First-principles data

NaBa$_2$ReO$_6$ (Fm-3m) | r2SCAN | electron DOS mass m$_{de}$: 2.3 m_0 | electron effective density of states (Nc) at 300 K: 8.9e+19 per cm³ | energy distance from the lowest conduction band to the next: 0.80 eV | effective mass of holes: 2.9 m_0 | density-of-states mass m$_d$* for holes: 9.2 m_0 | VB effective density of states at 300 K: 7e+20 per cm³
tetragonal sodium orthophosphate | r2SCAN | average atomic basin volume of sodium from Bader analysis: 8.5 Å3 | average atomic basin volume of phosphorus from Bader analysis: 2.9 Å3 | average atomic basin volume of oxygen from Bader analysis: 17.3 Å3
triclinic USe2I2 (P-1) | r2SCAN+rVV10 | volume: 35.5 Å^3/atom
Ni$_2$PdSi$_2$ (C2/m) | r2SCAN | average Ni Bader charge: -0.30 e | average Pd Bader charge: -0.39 e | average Si Bader charge: 0.50 e
CrCoIr$_2$ (Cmcm) | r2SCAN | real part of the dielectric function at 633 nm: -1.4 | imaginary permittivity ε″ at 633 nm: 51
TmMnGe (Pnma) | r2SCAN | shear modulus of elasticity: 61.4 GPa | Young's modulus of elasticity: 149 GPa | ν: 0.21 | density: 8.57 g/cm^3 | bulk modulus (K): 86.3 GPa | A^U: 0.29
Zr3Au4Zn4 (Immm) | r2SCAN | resistivity–mean free path product along the worst axis: 59.3 ×10⁻¹⁶ Ω m²
V$_5$W$_4$Rh (P4/mmm) | r2SCAN | heat of formation: -0.15 eV per atom
La$_2$Cu$_2$Sn$_3$ (Cmcm) | r2SCAN | copper electric field gradient (V$_{zz}$): -1.73 ×10²¹ V/m² | Cu quadrupolar asymmetry parameter η$_Q$: 0.40 | magnitude of C$_Q$(Cu): 9.19 MHz | highest Cu NQR frequency: 4.72 MHz
La2MgAu3Ge4 (P-4m2) | r2SCAN | plasma energy ħω_p: 3.73 eV | square root of the mean-square Fermi velocity: 5.78 ×10⁵ m/s | interconnect figure of merit ρλ: 22.7 ×10⁻¹⁶ Ω m² | min. plasma freq.: 2.45 eV | ω$_p$,max: 4.23 eV | resistivity–mean free path product along the best axis: 18.2 ×10⁻¹⁶ Ω m²
lithium trisilicate (Pbcm) | r2SCAN | bulk modulus K: 75 GPa
Sn$_7$F$_{16}$ (C2/c) | r2SCAN+rVV10 | heat of formation: -2.52 eV per atom
BaRhGe$_3$ (I4mm) | r2SCAN | wavelength of the dip in R(λ): 520 nm | reflectivity at the bottom of the spectral dip: 40 %
C$_9$H$_{12}$O$_5$ (P2$_1$) | HSE06 | calculated minimum direct band gap: 6.61 eV | calculated E$_g$^SOC: 6.33 eV
Ti7Co3 (P63mc) | r2SCAN | plasma energy ħω_p: 1.66 eV | square root of the mean-square Fermi velocity: 1.27 ×10⁵ m/s | interconnect figure of merit ρλ: 24.0 ×10⁻¹⁶ Ω m² | min. plasma freq.: 1.52 eV | ω$_p$,max: 1.72 eV | resistivity–mean free path product along the best axis: 23.1 ×10⁻¹⁶ Ω m²
BaLaSb (I4/mmm) | r2SCAN+rVV10 | shear modulus of elasticity: 17.2 GPa | Young's modulus of elasticity: 44.3 GPa | ν: 0.29 | density: 5.81 g/cm^3 | bulk modulus (K): 34.5 GPa | A^U: 0.31
Na$_4$O(CO$_3$) (P1) | r2SCAN | m$_e$*: 0.57 m_0
Mn$_7$SbO$_8$(AsO$_4$) (Imma) | r2SCAN+U | VB effective density of states at 300 K: 5.1e+20 per cm³ | ΔE to next VB (same spin): 0.08 eV | absolute energy difference between the majority- and minority-spin VBMs: 0.11 eV
CrCo$_3$Ni$_4$ (I4/mmm) | r2SCAN | heat of formation: 0.06 eV per atom
YFe2C2 (I4/mmm) | r2SCAN | bulk modulus K: 178 GPa
BaRuSnP (P4/nmm) | r2SCAN+rVV10 | average atomic basin volume of barium from Bader analysis: 28.2 Å3 | average atomic basin volume of ruthenium from Bader analysis: 17.1 Å3 | average atomic basin volume of tin from Bader analysis: 33.8 Å3 | average atomic basin volume of phosphorus from Bader analysis: 21.6 Å3
Ti$_6$Co$_5$Pt (Immm) | r2SCAN | magnetic polarization J: 0.42 T | spin polarization at the Fermi level: 63 %
Ca$_4$AuGa (C2/c) | r2SCAN | Ca 3d partial density of states at the Fermi level per eV per Ca atom: 0.54 | Au 5d partial density of states at the Fermi level per eV per Au atom: 0.034 | Ga 4s partial density of states at the Fermi level per eV per Ga atom: 0.035 | Ga 4p partial density of states at the Fermi level per eV per Ga atom: 0.98
PrMn$_2$Si$_2$ (I4/mmm) | r2SCAN | distance between nearest silicon atoms: 2.47 Å | Mn–Si nearest-neighbor distance: 2.49 Å | Pr–Si nearest-neighbor distance: 3.18 Å
PtCu$_2$Sn$_4$ (R-3m) | r2SCAN | calculated VBM–CBM gap: 0.00 eV
Cu$_2$ZnGeSe$_2$S$_2$ (Pmn2$_1$) | r2SCAN | average atomic basin volume of copper from Bader analysis: 14.4 Å3 | average atomic basin volume of zinc from Bader analysis: 13.8 Å3 | average atomic basin volume of germanium from Bader analysis: 14.7 Å3 | average atomic basin volume of selenium from Bader analysis: 27.7 Å3 | average atomic basin volume of sulfur from Bader analysis: 24.0 Å3
Ti$_2$FeNiPt$_2$Al$_2$ (P-4m2) | r2SCAN | density of electronic states at ε$_F$: 0.51 per eV per atom
PtCu$_5$Au$_2$ (I4/mmm) | r2SCAN | real part of the dielectric function at 633 nm: -11 | imaginary permittivity ε″ at 633 nm: 14
ordered W$_{0.25}$Mo$_{0.75}$TeSe (P3m1) | r2SCAN+rVV10 | electron occupation of the 5p subshell per tellurium atom: 4.0 | normalized first moment of the occupied Te 5p projected density of states about the VBM: -3.13 eV | electron occupation of the 4p subshell per selenium atom: 4.2 | normalized first moment of the occupied Se 4p projected density of states about the VBM: -3.80 eV
K3ScCl6 (P21/c) | r2SCAN+rVV10 | out-of-plane (⊥ ab) electron effective mass m*: 17 m_0 | electron m* (∥ b): 19 m_0 | electron effective mass along a: 38 m_0
HfNiCuZn (F-43m) | r2SCAN | Hf–Cu nearest-neighbor distance: 2.63 Å | Hf–Ni nearest-neighbor distance: 2.63 Å | Ni–Zn nearest-neighbor distance: 2.63 Å
LaRh$_2$Bi$_3$ (Pmc2$_1$) | r2SCAN | calculated E$_g$^SOC: 0.00 eV